Simulation summary

Q: What does PBEsol give for LaRuRhP2 in I-4m2?
A: The frequency of the lowest Γ-point optical mode (negative values denote imaginary frequencies) is 90.45 cm⁻¹.

Q: What does PET-OMat-S (machine-learned potential) give for WAs2 in C2/m (+2% uniaxial strain along [010])?
A: The frequency of the lowest Γ-point optical mode (negative values denote imaginary frequencies) is 121.1 cm⁻¹.

Q: What does PBEsol give for Ti2WCu6 in P6/mmm?
A: The frequency of the lowest Γ-point optical mode (negative values denote imaginary frequencies) is 95.29 cm⁻¹, the phonon-limited basal-plane resistivity at 300 K is 34.62 μΩ·cm, the c-axis ρe-ph at 300 K is 8.236 μΩ·cm, the λep is 0.219 and the electronic mean free path at T = 300 K is 8.982 nm.

Q: What does HSE06 give for Ag2SiSe3 in P2_1/c (-3.6% uniaxial strain along [010], other dimensions held)?
A: The frequency of the lowest Γ-point optical mode (negative values denote imaginary frequencies) is 19.28 cm⁻¹.